DFT results

At the r2SCAN+rVV10 level, the neutral V_Sn defect (site 3 of 6) in trigonal Sn6GeSi5 (P3m1) (36 atoms/cell) (remark: doubtful) shows a net spin moment of the cell of 0.081 μB. At the r2SCAN level, the Ga_Ti defect in ordered inverse spinel Zn2TiO4 (on 1 of 4 sublattice sites) (remark: doubtful: the moment doesn't fit the electron count, so bands are partly filled on this k-mesh) shows a net spin moment of the cell of 0.556 μB and a largest spin moment on one atom of 0.130 μB. According to LDA, the Sb_V defect (site 1 of 2) in orthorhombic tantalum tungsten vanadium sulfide TaWV2S8 (Pmm2) (on 1 of 4 sublattice sites) (remark: doubtful) has a net spin moment of the cell of 0.000 μB. According to LDA, the Sb_S defect (site 3 of 7) in triclinic P2S7 (P-1) (on 1 of 28 sublattice sites) has a net spin moment of the cell of 1 μB and a largest spin moment on one atom of 0.770 μB. At the r2SCAN-L level, the Sb_S defect in monoclinic SO3 (P2_1/c) (Sb doping level: 25%) shows a net spin moment of the cell of 1 μB and a largest spin moment on one atom of 0.654 μB. At the MS0 level, the Re_Ti defect in rutile TiO2 (on 1 of 16 sublattice sites) shows a net spin moment of the cell of 3 μB and a largest spin moment on one atom of 2.144 μB. According to MVS, the neutral V_Rb defect (site 2 of 2) in hexagonal rubidium magnesium chloride RbMgCl3 (P6_3/mmc) (40 atoms/cell) (remark: doubtful: the moment doesn't fit the electron count, so bands are partly filled on this k-mesh) has a net spin moment of the cell of 0.875 μB and a largest spin moment on one atom of 0.147 μB. At the r2SCAN+D3(BJ)-ATM level, Hf substituting for Ag in AgAlTe2 (I-42d) (1 in 10) (remark: doubtful: the moment doesn't fit the electron count, so bands are partly filled on this k-mesh) shows a net spin moment of the cell of 2.75 μB and a largest spin moment on one atom of 1.096 μB. According to HLE17, the neutral Cu_i defect in orthorhombic cesium zinc silicide Cs2ZnSi (Cmcm) (32 atoms/cell) has a net spin moment of the cell of 1.003 μB and a largest spin moment on one atom of 0.126 μB. According to r2SCAN, the neutral P_i defect in tetragonal B4P2AsSb (P-4m2) (32 atoms/cell) has a net spin moment of the cell of 1 μB and a largest spin moment on one atom of 0.133 μB. According to PBEsol, the Rh_Si defect in monoclinic In2Si2O7 (C2/m) (on 1 of 6 sublattice sites) has a net spin moment of the cell of 1 μB and a largest spin moment on one atom of 0.463 μB. At the r2SCAN level, the Ti_Ag defect in orthorhombic AgCNS (Pnnm) (on 1 of 8 sublattice sites) shows a net spin moment of the cell of 1 μB and a largest spin moment on one atom of 1.224 μB.